Computed values

1. Mg₂Cd₃SeTe₄(112̄0) surface in No. 160, film thickness 4.5 Å: HSE12 calculated smallest direct gap 3.319 eV
2. CaBi₂O₄ in No. 43: HISS+SOC calculated smallest direct gap 2.004 eV
3. RbBa₂TaO₅(100) surface in No. 71, film thickness 8.1 Å: LDA calculated smallest direct gap 2.737 eV
4. GaAl₂BP₄(112̄0) surface in No. 156, film thickness 7.4 Å: HSE calculated smallest direct gap 2.188 eV
5. Ge₁₁C in No. 5: r²SCAN calculated smallest direct gap 0.423 eV
6. GaAlBAs₃ in No. 44: HSE03 calculated smallest direct gap 1.268 eV
7. TaTe4I in P-1, sheet, 2 layers: HSE06+D3 calculated smallest direct gap 0.992 eV
8. SrPb₂F₆(110) surface in No. 71, film thickness 10.1 Å: HSE calculated smallest direct gap 5.936 eV